Computed values

Q: What does BEEF-vdW give for Al<sub>3</sub>InSc<sub>2</sub>Te<sub>8</sub> (space group C2/m) (remark: doubtful: it includes the strain energy of another functional's geometry)?
A: The E<sub>mix</sub> (ref. ScIn<sub>2</sub>Te<sub>4</sub> and ScAl<sub>2</sub>Te<sub>4</sub>, both Imma) is 3.681 meV/atom.